First-principles data

SevenNet-0 (machine-learned potential) predicts that Al8 Ni3 Pt1 [Pm$\bar{3}$m] has a formation energy from the elements of -0.61 eV atom⁻¹. HSE06 predicts that BS [P-3m1] has a calculated smallest direct gap of 4.331 eV. PET-MAD-S 1.6 (machine-learned potential) gives Cu1 Ge2 P3 [Imm2] a bulk modulus of 77 GPa. Measurements on Cu1 Ge2 P3 (E1, F-43m) find a bulk modulus of 86.7 GPa. HSE06 predicts that Be3 Mn3 Se4 Te2 [P3m1] (remark: not the ground state) has a largest atomic spin magnetic moment of 4.550 μB.